At the r²SCAN+SOC level, Ta2NbMo5 (space group I4/mmm) shows a density of states within about 0.2 eV of the Fermi level of 0.508 states/eV per atom.

According to PET-MAD-S 1.6 (machine-learned potential), the (100) face of Fr4TlBr5 (space group I4) (11.3 Å slab) has a surface energy of 0.13 J/m².

According to HSE06 hybrid DFT, the (110) face of ScZr4Cu (space group P4/mmm) (4.5 Å slab) has a work function of 3.67 eV.

According to MACE-MPA-0 (machine-learned potential), substitutional Sb on the Te site (Sb(Te)) (site 4 of 6) in Ge3Bi2Te6 (space group Cm) (1/18 substitution) (remark: doubtful: it includes the strain energy of another functional's geometry) has a substitution energy of 0.59 eV.

At the HISS+SOC level, the (001) surface of Ba4TeI4 (space group C2/m) (10.3 Å film) shows a calculated band gap of 0.00 eV.

According to r2SCAN meta-GGA, a neutral Ti-on-Mo antisite in Ti3MoAl2 (space group P-3m1) (54-atom cell) has a density of states within about 0.4 eV of the Fermi level of 0.585 states/eV per atom.

At the GGA-PBEsol level, the (101) face of MnAl (space group P4/mmm) (10.7 Å slab) shows a net magnetic moment of 1.19 μB per atom.

According to PET-OMAD-S (machine-learned potential), SrSiBi2O8 (space group P-3) has a volume of 13.7 Å³ per atom.

According to GGA-PBEsol, Pb substituting for Mn in L12 MnNi3 (space group Pm-3m) (1 in 8) (remark: doubtful) has a substitution energy of 1.23 eV.

At the r2SCAN meta-GGA level, Ba2IrO3 (space group Immm) shows a volume of 17.5 Å³ per atom.

According to r2SCAN meta-GGA, a neutral Y-on-Au antisite defect (Y(Au)) (8-fold site) in Y5RhAu4 (space group P4/mmm) (40-site supercell) has a mean outward shift of the defect site's first shell of neighbours of 0.150 Å and a largest shift of a host atom of 0.394 Å.

At the GGA-PBEsol level, Rb2TeCl2Br4 (space group I4/m) shows a calculated band gap of 1.94 eV.

At the SevenNet-l3i5 (machine-learned potential) level, the (010) face of IrCoNiAl3 (space group Amm2) (4.1 Å slab) shows a surface energy of 1.64 J/m².

According to BLYP, the neutral N interstitial (N(i)) in Ba2S (space group P4/nmm) (Ba-rich case, periodic cell with 24 atoms) (remark: doubtful: it includes the strain energy of another functional's geometry) has a formation energy of -1.59 eV.

According to r2SCAN meta-GGA, substitutional Bi on the Te site (Bi(Te)) (4-fold site) in SnAsTe3 (space group P-1) (1/18 substitution) has a mean distance from the doped site to its 4 nearest neighbours of 3.100 Å.

According to HSE06 hybrid DFT, the (11-20) face of Y4RuCu2Zn (space group R-3m) (12.2 Å slab) has a calculated band gap of 0.00 eV.

According to r2SCAN meta-GGA, a neutral La vacancy in LaAuGa2 (space group R-3m) (32-atom cell, from the pure elements) has a formation energy of 3.89 eV.

At the GGA-PBEsol level, a neutral Ga vacancy (4-fold site) in Ba3Ga5 (space group P63/mmc) (32-atom cell) shows a density of states within about 0.4 eV of the Fermi level of 0.482 states/eV per atom.

According to GGA-PBEsol, the neutral Pt vacancy (V(Pt)) (12-fold site) in Pt4Si (space group P4/nmm) (40-site supercell) has a density of states within about 0.4 eV of the Fermi level of 0.682 states/eV per atom.

According to GGA-PBEsol, substitutional Co on the Rh site (Co(Rh)) (6-fold site) in Yb4Rh7Sb6 (space group Im-3m) (1/14 substitution) (remark: doubtful) has a net spin moment of the cell of 1.522 μB.

At the Stillinger-Weber (force field) level, Hg2Zn3Te5 (space group R3m) shows a lowest optical phonon at the zone centre (negative if imaginary) of 23.59 cm⁻¹.

According to MS0, a (001)-oriented film of Mg6Pt5Ag (film thickness ca. 14 Å, Miller indices {101} in the underlying tetragonal lattice, In substitution at the outermost Mg positions) has a work function of 4.50 eV.

According to GGA-PBEsol, the neutral F vacancy (V(F)) in CeSF (space group P4/nmm) (24-site supercell) has a mean outward shift of the defect site's first shell of neighbours of 0.005 Å and a largest shift of a host atom of 0.063 Å.

At the r²SCAN+SOC level, the (100) face of ZrRu2Si2 (space group I4/mmm) (6.1 Å slab) shows a surface energy of 2.53 J/m².